Computed values

DFT (r2SCAN) run on InGaZnO₄ (amorphous, low density, 4.75 g/cm³), In atom (bonded to 4 O and 1 H; to 5 O without the defect; 1.97 Å from the defect) at an O vacancy holding two H (charge +2; as one H on metal and a hydroxyl; the missing O was bonded to 2 In and 1 Ga; nearest metals Ga at 1.7 Å, In at 2.0 Å, In at 2.4 Å, Ga at 3.3 Å and Zn at 3.8 Å) (remark: not checked against measurements; a learned potential made the glass; without the cell's charged background, about 0.2 eV higher per unit of positive charge; with the core hole its sign may differ) finished: initial-state In 1s core-level shift (CLS) from the mean In binding energy in the defect-free film = 0.43 eV, In 1s binding energy shift in the initial-state approximation, relative to the same atom without the defect = 0.71 eV
ωB97M-V//ωB97X-D3(BJ) run on the gas-phase ion-pair formation e⁻ + AlHEt → AlH⁻ + C2H5⁺ + e⁻ (remark: not checked against measurements) finished: thermochemical threshold Eth(0 K) = 9.53 eV